DFT results

[r²SCAN+rVV10] tetragonal Ca2Bi in I4/mmm, no. 139, 600 K: cubic-to-harmonic force ratio in percent at classical thermal displacements = 25, four-phonon share of heat-carrying phonon scattering in per cent = 12, off-diagonal contribution to lattice thermal conductivity in percent = 10
[r2SCAN] alpha-Ta5Si3 in I4/mcm, at 600 K: cubic-to-harmonic force ratio in percent at classical thermal displacements = 15, four-phonon share of heat-carrying phonon scattering in per cent = 17, off-diagonal contribution to lattice thermal conductivity in percent = 1
[r²SCAN+rVV10] rhombohedral SrCaTe2 in R-3m, no. 166, 300 K: cubic-to-harmonic force ratio in percent at classical thermal displacements = 20, four-phonon share of heat-carrying phonon scattering in per cent = 11, off-diagonal contribution to lattice thermal conductivity in percent = 1
[r²SCAN+rVV10] monoclinic palladium selenite (PdSeO3) in P21/m, no. 11, 600 K: cubic-to-harmonic force ratio in percent at classical thermal displacements = 21, four-phonon share of heat-carrying phonon scattering in per cent = 14, off-diagonal contribution to lattice thermal conductivity in percent = 5
[r²SCAN+rVV10] monoclinic Ba2Bi2O2S3 in C2/m, no. 12, 300 K: cubic-to-harmonic force ratio in percent at classical thermal displacements = 19, four-phonon share of heat-carrying phonon scattering in per cent = 13, off-diagonal contribution to lattice thermal conductivity in percent = 12
[r²SCAN+rVV10] monoclinic aluminum selenide (Al2Se3) in Cc, no. 9, 600 K: cubic-to-harmonic force ratio in percent at classical thermal displacements = 24, four-phonon share of heat-carrying phonon scattering in per cent = 15, off-diagonal contribution to lattice thermal conductivity in percent = 5
[r2SCAN] tetragonal CFTS (Cu2FeSnS4) in P-42m, no. 111, 300 K: cubic-to-harmonic force ratio in percent at classical thermal displacements = 22, four-phonon share of heat-carrying phonon scattering in per cent = 17, off-diagonal contribution to lattice thermal conductivity in percent = 1
[r2SCAN] cubic ZrOSe in P213, no. 198, 300 K: cubic-to-harmonic force ratio in percent at classical thermal displacements = 14, four-phonon share of heat-carrying phonon scattering in per cent = 3, off-diagonal contribution to lattice thermal conductivity in percent = 2
[r2SCAN] trigonal Ba2SrSi6O12N2 in P-3, no. 147, 600 K: cubic-to-harmonic force ratio in percent at classical thermal displacements = 19, four-phonon share of heat-carrying phonon scattering in per cent = 14, off-diagonal contribution to lattice thermal conductivity in percent = 33
[r²SCAN+rVV10] monoclinic Cs3GaSe3 in P21/c, no. 14, 300 K: cubic-to-harmonic force ratio in percent at classical thermal displacements = 25, four-phonon share of heat-carrying phonon scattering in per cent = 17, off-diagonal contribution to lattice thermal conductivity in percent = 44
[r2SCAN] orthorhombic KCuZrS3 in Cmcm, no. 63, 300 K: cubic-to-harmonic force ratio in percent at classical thermal displacements = 22, four-phonon share of heat-carrying phonon scattering in per cent = 17, off-diagonal contribution to lattice thermal conductivity in percent = 8
[r2SCAN] trigonal dimolybdenum carbide (Mo2C) in P-31m, no. 162, 600 K: cubic-to-harmonic force ratio in percent at classical thermal displacements = 20, four-phonon share of heat-carrying phonon scattering in per cent = 10, off-diagonal contribution to lattice thermal conductivity in percent = 2
[r2SCAN] orthorhombic sodium iodate (NaIO3) in Pnma, no. 62, 300 K: cubic-to-harmonic force ratio in percent at classical thermal displacements = 18, four-phonon share of heat-carrying phonon scattering in per cent = 16, off-diagonal contribution to lattice thermal conductivity in percent = 19
[r2SCAN] monoclinic Ru2SbAs3 in Pm, no. 6, 600 K: cubic-to-harmonic force ratio in percent at classical thermal displacements = 18, four-phonon share of heat-carrying phonon scattering in per cent = 10, off-diagonal contribution to lattice thermal conductivity in percent = 1
[r2SCAN] orthorhombic iron germanium sulfide (Fe2GeS4) in Pnma, no. 62, 300 K: cubic-to-harmonic force ratio in percent at classical thermal displacements = 19, four-phonon share of heat-carrying phonon scattering in per cent = 7, off-diagonal contribution to lattice thermal conductivity in percent = 12
[r²SCAN+U] monoclinic SrMn3(P2O7)2 in P21/c, no. 14, 600 K: cubic-to-harmonic force ratio in percent at classical thermal displacements = 19, four-phonon share of heat-carrying phonon scattering in per cent = 13, off-diagonal contribution to lattice thermal conductivity in percent = 41